Computed values

With r²SCAN+rVV10, we obtain for rhombohedral La8As3Te4Se (R-3m) a real permittivity ε′ at 633 nm of 4.9 and an imaginary part of the dielectric function at 633 nm of 1.8.
Calculations on monoclinic Ba3Au2Sb2 (barium gold antimonide) (C2/m) with r²SCAN+rVV10 yield a real permittivity ε′ at 633 nm of 7.0 and an imaginary part of the dielectric function at 633 nm of 8.0.
Calculations on Mg6Ag2Al (Immm) with DFT-r2SCAN yield a real permittivity ε′ at 633 nm of -29 and an imaginary part of the dielectric function at 633 nm of 17.
With DFT-r2SCAN, we obtain for rhombohedral BaPtCuAl intermetallic (R3m) a real permittivity ε′ at 633 nm of -6.9 and an imaginary part of the dielectric function at 633 nm of 9.5.
With DFT-r2SCAN, we obtain for tetragonal Ti8Nb intermetallic (I4/mmm) a real permittivity ε′ at 633 nm of -2.3 and an imaginary part of the dielectric function at 633 nm of 19.
Calculations on Ti3Ni5P4 (Pm) with DFT-r2SCAN yield a real permittivity ε′ at 633 nm of 6.6 and an imaginary part of the dielectric function at 633 nm of 20.
With DFT-r2SCAN, we obtain for cubic PdInGe (palladium indium germanide) (F-43m) a real permittivity ε′ at 633 nm of 4.6 and an imaginary part of the dielectric function at 633 nm of 22.
With DFT-r2SCAN, we obtain for tetragonal Y2Pd3PtSi4 (yttrium palladium platinum silicide) (P-4m2) a real permittivity ε′ at 633 nm of -1.9 and an imaginary part of the dielectric function at 633 nm of 14.
Calculations on orthorhombic Ni2Cu2Zn3 intermetallic (Cmmm) with DFT-r2SCAN yield a real permittivity ε′ at 633 nm of -9.4 and an imaginary part of the dielectric function at 633 nm of 16.
With DFT-r2SCAN, we obtain for BaPdGa4 (Pmma) a real permittivity ε′ at 633 nm of -1.7 and an imaginary part of the dielectric function at 633 nm of 22.
Calculations on Nb14WAl (P4/mmm) with DFT-r2SCAN yield a real permittivity ε′ at 633 nm of -11 and an imaginary part of the dielectric function at 633 nm of 21.
With DFT-r2SCAN, we obtain for tetragonal CaYMgZn intermetallic (P4mm) a real permittivity ε′ at 633 nm of -4.1 and an imaginary part of the dielectric function at 633 nm of 12.